Task: estimate the r2SCAN+D3(BJ) result for a two-dimensional (2D) nanosheet of GeSbTe3 in R-3 (2L).
Answer: electron affinity χ 4.2 eV

Q: What does HSEsol give for the (001) surface of CsZnBr3 in C2/m (11.6 Å film)?
A: The ionization energy is 7.2 eV.

Task: estimate the HSE06 hybrid DFT result for Rh2Ni3 in Immm (remark: doubtful: it includes the strain energy of another functional's geometry).
Answer: heat of formation -0.1 eV per atom

Q: What does HSE06 hybrid DFT give for a neutral Mo vacancy in MoSi3C4 in Pmm2 (32-atom cell, from the pure elements) (remark: doubtful: it includes the strain energy of another functional's geometry)?
A: The E_f is 2.4 eV.

Q: What does PBEsol+DMFT give for Cd substituting for Mn in CuMnTe2 in P-4m2 (25% Cd)?
A: The max. long-lived d moment (PM state) is 4.169 μB and the largest instantaneous d-shell moment m_inst is 4.242 μB.

Q: What does DFT (PBEsol) give for BaSrIrO4 in Cmcm (remark: doubtful: the cell and its end members may not have kept one structure)?
A: The mixing energy relative to Ba2IrO4 and Sr2IrO4 in the I4/mmm structure is 10.48 meV per atom.

Task: estimate the r2SCAN meta-GGA result for inverse spinel CuGa2O4 in Imma.
Answer: maximum site-projected spin moment 0.696 μB

Task: estimate the r2SCAN meta-GGA result for the Sr2Sn2Bi (110) surface in Cmmm (t_film = 8.7 Å).
Answer: ⟨dNN⟩ 3.144 angstrom, geometric slab thickness excluding atomic radii 6.943 angstrom and minimum interatomic distance 2.800 angstrom